monoclinic ZrO₂ (No. 14), complex formed by carbon on the oxygen site and germanium on the zirconium site, charge -1, spin 1/2, on the O site with 4 Zr at a mean 2.21 Å, about C1 symmetry, nucleus: Zr with 6 O at 2.02 to 2.34 Å and 1 C at 2.32 Å, 2.32 Å from the atom with the most spin | PBEsol on HSE06 geometries (remark: this charge is never the stable one; the isotropic part is numerically unsure by about 3 MHz; the isotropic part lacks core polarization) | isotropic ⁹¹Zr hyperfine coupling a -16.2 MHz